Calculated properties

SiC [P63mc, #186], 4H polytype, in compression along [2-1-10], other stresses relaxed by RPBE (remark: past the first instability in r2SCAN) → compressive Cauchy stress at a compressive strain of 18% 124.5 GPa, compressive Cauchy stress at a compressive strain of 18.6% 125.8 GPa, compressive Cauchy stress at a compressive strain of 19% 126.4 GPa, compressive Cauchy stress at a compressive strain of 19.3% 126.4 GPa, compressive Cauchy stress at a compressive strain of 20% 127.8 GPa, compressive Cauchy stress at a compressive strain of 20.5% 125.2 GPa
C [Fd-3m, #227], in compression along [110], other stresses relaxed by DFT-r2SCAN → compressive Cauchy stress at a compressive strain of 12% 208.6 GPa, compressive Cauchy stress at a compressive strain of 14% 258.8 GPa, compressive Cauchy stress at a compressive strain of 16% 314.2 GPa, compressive Cauchy stress at a compressive strain of 18% 375.6 GPa, compressive Cauchy stress at a compressive strain of 20% 436.3 GPa, compressive Cauchy stress at a compressive strain of 22% 482.5 GPa
Mo [Im-3m], in compression along [111], other stresses relaxed by DFT-r2SCAN (remark: past the first instability in r2SCAN) → compressive Cauchy stress at a compressive strain of 12% 58.3 GPa, compressive Cauchy stress at a compressive strain of 14% 73.8 GPa, compressive Cauchy stress at a compressive strain of 16% 90.3 GPa, compressive Cauchy stress at a compressive strain of 18% 108.5 GPa, compressive Cauchy stress at a compressive strain of 20% 131.4 GPa, compressive Cauchy stress at a compressive strain of 22% 162.3 GPa
Al2O3 [R-3c], corundum-type structure, in compression along [0001], other stresses relaxed by RPBE → compressive Cauchy stress at a compressive strain of 12% 50.2 GPa, compressive Cauchy stress at a compressive strain of 14% 58.8 GPa, compressive Cauchy stress at a compressive strain of 16% 67.1 GPa, compressive Cauchy stress at a compressive strain of 18% 75.9 GPa, compressive Cauchy stress at a compressive strain of 20% 84.4 GPa, compressive Cauchy stress at a compressive strain of 22% 93.7 GPa
Ge [Fd-3m, #227], in compression along [111], other stresses relaxed by DFT-PBEsol → compressive Cauchy stress at a compressive strain of 0.8% 1.10 GPa, compressive Cauchy stress at a compressive strain of 2% 2.79 GPa, compressive Cauchy stress at a compressive strain of 4% 5.67 GPa, compressive Cauchy stress at a compressive strain of 6% 8.42 GPa, compressive Cauchy stress at a compressive strain of 8% 11.0 GPa, compressive Cauchy stress at a compressive strain of 10% 13.6 GPa
Ga2O3 (gallium oxide) [C2/m, #12], β-gallia-type structure, axes b < c < a, β = 104°, in compression along [010], other stresses relaxed by DFT-r2SCAN → compressive Cauchy stress at a compressive strain of 0.8% 2.27 GPa, compressive Cauchy stress at a compressive strain of 2% 5.93 GPa, compressive Cauchy stress at a compressive strain of 4% 12.6 GPa, compressive Cauchy stress at a compressive strain of 6% 19.9 GPa, compressive Cauchy stress at a compressive strain of 8% 28.0 GPa, compressive Cauchy stress at a compressive strain of 10% 37.0 GPa
InP [F-43m], in compression along [100], other stresses relaxed by DFT-r2SCAN → compressive Cauchy stress at a compressive strain of 24% 7.06 GPa, compressive Cauchy stress at a compressive strain of 26% 7.16 GPa, compressive Cauchy stress at a compressive strain of 28% 7.18 GPa, compressive Cauchy stress at a compressive strain of 30% 7.30 GPa
W [Im-3m, #229], in compression along [111], other stresses relaxed by DFT-PBEsol (remark: past the first instability in r2SCAN) → compressive Cauchy stress at a compressive strain of 18% 172.7 GPa, compressive Cauchy stress at a compressive strain of 20% 208.9 GPa, compressive Cauchy stress at a compressive strain of 22% 254.4 GPa, compressive Cauchy stress at a compressive strain of 24% 313.8 GPa, compressive Cauchy stress at a compressive strain of 26% 384.1 GPa, compressive Cauchy stress at a compressive strain of 28% 464.0 GPa